Simulation summary

HSE06-D3//r2SCAN+rVV10 gives W(NtBu)2(NMe2)2 adsorbed on Si(100)-(2×1), with one H on each dimer atom (coverage 0.42 per nm², intact) (remark: not checked against measurements) an E_slab+ads − E_slab − E_ads,free of -0.86 eV.
r2SCAN+rVV10 gives EtNH2 adsorbed on bare Mo(110) (molecular adsorption, coverage 0.89 nm⁻²) (remark: this method missed its lab check) an E_slab+ads − E_slab − E_ads,free of -1.46 eV.
HSE06-D3//r2SCAN+rVV10 predicts that acetic acid adsorbed on α-cristobalite SiO2(101) with 2.4 OSiMe3 and 2.4 OH per nm² (molecular adsorption, coverage 0.61 nm⁻²) (remark: not checked against measurements; distant slab atoms move, so it may depend on the cell's size; one of several forms of this termination; at best metastable, as a reacted form is lower in r2SCAN+rVV10) has an E_slab+ads − E_slab − E_ads,free of -0.81 eV.
rev-vdW-DF2//r2SCAN+rVV10 gives the TiBr4/anatase TiO2(101) adsorption system with a bare substrate (molecular adsorption, coverage 0.86 nm⁻²) (remark: not checked against measurements) an E_slab+ads − E_slab − E_ads,free of -1.28 eV.